Calculated properties

H_i defect in amorphous In-Ga-Zn oxide, cation ratio In:Ga:Zn = 3:1:2, mean value over the sites | HISS (remark: a learned potential made the glass; leaves out levels buried in the valence band, so may be too shallow) | EKS(H, occupied) − EC at charge state -1: -2.61 eV
polar orthorhombic (Pca21) Hf0.5Zr0.5O2 with Sn on 18.8% of the cation sites, stress-free, one quasi-random Hf13Zr13Sn6O64 cell | r2SCAN (remark: not checked against measurements; uncertain, as one strain is very soft) | BH: 133 GPa | shear modulus (Voigt–Reuss–Hill average): 91 GPa
reaction [IrCl4(H2O)2]⁻ + Cl⁻ ⇌ [IrCl5(H2O)]²⁻ + H2O in aqueous solution | PBE0-D3(BJ)/SMD//B3LYP-D4 with no outer waters (remark: the same calculation in ωB97M-V/SMD missed its lab check; the method's mean absolute error on like measurements is 8.8 log units) | common logarithm of the equilibrium binding constant at 25 °C: 4.0
SiO2(101) surface in the α-cristobalite phase with a silanol number of 4.9 OH/nm² (single silanols), etch step (*O)SiF3 + H2O(g) → *OH + SiF3(OH)(g) (H2O breaking the last Si-O back bond), cell area 1.63 nm² | HSE06-D3(BJ)//r2SCAN+rVV10 | calculated Eg of the thin slab before reaction, surface states included: 7.75 eV | vacuum-aligned HOMO level of the starting slab: -9.20 eV | energy of the lowest unoccupied state of the initial slab, referenced to vacuum: -1.45 eV | calculated HOMO–LUMO gap of the thin slab at the transition state, including surface states: 7.82 eV | calculated post-step slab gap (thin slab, incl. surface states, free of gaseous products): 7.63 eV | E_HOMO − E_vac of the slab (after the step, any gaseous product desorbed): -9.01 eV
anatase TiO2:V,N (1 V replacing Ti, 1 N replacing O, 8-formula-unit cell), stress-free Cm phase, most stable arrangement tested, ideal anatase frame with a ≤ b | PBEsol (remark: not checked against measurements; includes local shifts around the defects) | mean Ti polar displacement along the a axis: 0.000 Å | b component of the average Ti polar displacement: 0.001 Å | site-averaged Ti polar displacement δc: 0.004 Å | P_ionic from formal oxidation states: 8.7 μC cm⁻²
Ga2O3 (amorphous), O atom (bonded to 3 Ga; 2.78 Å from the defect) at interstitial H (charge -1; as a hydroxyl; nearest metals Ga at 2.5 Å, Ga at 2.5 Å, Ga at 2.8 Å, Ga at 3.0 Å and Ga at 3.0 Å) | r2SCAN (remark: not checked against measurements; a learned potential made the glass; metals trap two of the electrons, and in HSE06 such forms are almost never as stable as charge +1; includes a lasting rearrangement of the glass; without the cell's charged background, about 0.2 eV higher per unit of positive charge; with the core hole its sign may differ) | initial-state O 1s core-level shift (CLS) from the mean O binding energy in the defect-free film: -0.53 eV | ΔEB(O 1s, initial state) with respect to the same site in the defect-free cell: -0.37 eV
clean, unfunctionalized surface of amorphous HfO2, MoO2Cl2 adsorbed on a full inhibitor layer of butanethiol (bound by BuSH → C4H9S* + H*; 0.8 per nm²), surface cell area 1.19 nm² | transition-state theory on rev-vdW-DF2//r2SCAN+rVV10 (remark: not checked against measurements; one patch of a glass that a learned potential made; with estimated vibrations) | Arrhenius activation energy of molecular desorption at 400 °C: 2.01 eV | base-10 logarithm of the rate constant for desorption of the intact molecule in s⁻¹ at 250 °C: -0.7 | base-10 logarithm of the rate constant for desorption of the intact molecule in s⁻¹ at 400 °C: 3.6 | base-10 logarithm of the rate constant for desorption of the intact molecule in s⁻¹ at 550 °C: 6.3
reaction [Ni(H2O)6]²⁺ + C2H3N4⁻ ⇌ [Ni(C2H4N4)(OH)(H2O)4]⁺ + H2O in aqueous solution, ligand, in any protonation state: 3-amino-1,2,4-triazole | r2SCAN-D4/SMD//B3LYP-D4 with 12 explicit outer waters (remark: the same calculation in ωB97M-V/SMD missed its lab check; the method's mean absolute error on like measurements is 1.9 log units) | common logarithm of the equilibrium binding constant at 25 °C: 8.0
gaseous CCl2I2, name: dichlorodiiodomethane | PBE0-D3(BJ)//ωB97X-D3(BJ) | vertical ionization energy: 9.12 eV
InGaZnO4 (amorphous, quench rate = 270 K/ps), Ga atom (neighbours O at 1.80, 1.88 and 1.89 Å; H at 1.61 Å; nearest metal Zn at 2.88 Å; 1.61 Å from the defect) at an O vacancy holding one H (charge +1; as H on metal; the missing O was bonded to 1 In and 2 Ga; nearest metals Ga at 1.8 Å, Ga at 2.0 Å, In at 2.5 Å, In at 3.2 Å and Zn at 3.2 Å) | r2SCAN (remark: not checked against measurements; a learned potential made the glass; includes a lasting rearrangement of the glass; without the cell's charged background, about 0.2 eV higher per unit of positive charge; with the core hole its sign may differ) | initial-state Ga 1s core-level shift (CLS) from the mean Ga binding energy in the defect-free film: 0.88 eV | ΔEB(Ga 1s, initial state) with respect to the same site in the defect-free cell: 0.60 eV
Nb5Ga3 (I4/mcm), structure optimized with r2SCAN | r2SCAN + Boltzmann transport with a constant mean free path (remark: not checked against measurements) | three-axis-averaged transverse orbital Δρ/ρ(0) at Bℓ = 100 T nm (ℓ the mean free path): 3.7 % | three-axis-averaged transverse orbital Δρ/ρ(0) at Bℓ = 1000 T nm (ℓ the mean free path): 71 % | orbital magnetoresistance with field parallel to current (average of three axes, B times mean free path = 100 T nm): 2.0 % | orbital magnetoresistance with field parallel to current (average of three axes, B times mean free path = 1000 T nm): 24 %
the aqueous oxidation of the Si-H bond of Si(GeH3)3-H (a cluster model of SiGe) by H2O2, 3 further explicit waters, etchant at 1 mol/L, an alternative to the lowest path found, one-step oxidation | LC-ωPBE-D3(BJ)/SMD//B3LYP-D4 (remark: this method missed its lab check) | overall free-energy barrier ΔG‡ (25 °C, largest climb from the reactants or any earlier minimum): 198.5 kJ mol⁻¹
gaseous Ge(NMe2)3, name: tris(dimethylamido)germanium | ωB97M-V//ωB97X-D3(BJ) (remark: not checked against measurements) | vertical ionization energy: 6.48 eV | first adiabatic ionization energy: 5.60 eV | EA_v: 0.87 eV | AEA: 1.87 eV | anion vertical electron detachment energy (VEDE): 2.49 eV
gas-phase dissociative electron attachment e⁻ + AlHPh → AlPh + H⁻ | B2GP-PLYP-D3(BJ)//ωB97X-D3(BJ) (remark: not checked against measurements) | thermochemical threshold at 0 K: 1.42 eV
amorphous phase of In-Ga-Zn-O with 4:2:3 cation stoichiometry, In atom (bonded to 5 O; 3.75 Å from the defect) at interstitial H (charge +1; as a hydroxyl; nearest metals Zn at 2.4 Å, In at 2.5 Å, Zn at 2.5 Å, In at 2.6 Å and In at 2.6 Å) | HSE06 on r2SCAN geometries (remark: such values missed their lab check, which had only other elements; a learned potential made the glass; the sign means little, as η is near 1) | ¹¹⁵In quadrupole coupling C_Q (eQV_zz/h): -186 MHz
reaction C2H6* → 2 CH3* on Si-terminated ZrSi2(021) (axes c < a < b) | rev-vdW-DF2 (remark: this method missed its lab check) | activation barrier relative to the adsorbed reactant: 2.15 eV | apparent activation energy relative to the gas-phase reactant: 1.94 eV